Simulation summary

| Crystal | Symmetry | Functional | Result |
|---|---|---|---|
| Fe4ZnC | C2/c, No. 15 | r²SCAN | Fe–C nearest-neighbor distance 1.91 Å; Fe–Zn nearest-neighbor distance 2.56 Å |
| CeY2I6 | C2/m, No. 12 | r²SCAN+rVV10 | Y–I nearest-neighbor distance 3.02 Å; Ce–I nearest-neighbor distance 3.24 Å |
| MnIrGe2 | P21, No. 4 | r²SCAN | Ir–Ge nearest-neighbor distance 2.44 Å; Mn–Ge nearest-neighbor distance 2.44 Å |
| BaNb2O3(PO4)2 | R-3m, No. 166 | r²SCAN | P–O nearest-neighbor distance 1.50 Å; Nb–O nearest-neighbor distance 1.88 Å; Ba–O nearest-neighbor distance 2.94 Å |
| HfTi3Sn2C2 | P3m1 | r²SCAN | Ti–C nearest-neighbor distance 2.15 Å; Hf–C nearest-neighbor distance 2.25 Å; Ti–Sn nearest-neighbor distance 2.95 Å |
| MgIrGa5 | P4/mmm, No. 123 | r²SCAN | dNN(Ga–Ga) 2.57 Å; Ir–Ga nearest-neighbor distance 2.60 Å; Mg–Ga nearest-neighbor distance 2.78 Å |
| MgTi4(PO4)6 | R-3 | r²SCAN | P–O nearest-neighbor distance 1.51 Å; Ti–O nearest-neighbor distance 1.86 Å; Mg–O nearest-neighbor distance 2.15 Å |
| Cs2TlLuF6 | Fm-3m, No. 225 | r²SCAN | Lu–F nearest-neighbor distance 2.13 Å; Tl–F nearest-neighbor distance 2.66 Å; Cs–F nearest-neighbor distance 3.39 Å |
| KRhPbH6 | F-43m | r²SCAN | Rh–H nearest-neighbor distance 1.66 Å; K–H nearest-neighbor distance 2.72 Å; Pb–H nearest-neighbor distance 2.72 Å |
| FeW(PO4)2 | P21/m, No. 11 | r²SCAN+U | P–O nearest-neighbor distance 1.50 Å; Fe–O nearest-neighbor distance 1.96 Å; W–O nearest-neighbor distance 2.01 Å |
| Na2CaCoO4 | I-4, No. 82 | r²SCAN+U | Co–O nearest-neighbor distance 1.78 Å; Na–O nearest-neighbor distance 2.26 Å; Ca–O nearest-neighbor distance 2.31 Å |
| W2IrB2 | P4/mbm, No. 127 | r²SCAN | dNN(B–B) 1.80 Å; Ir–B nearest-neighbor distance 2.22 Å; W–B nearest-neighbor distance 2.45 Å |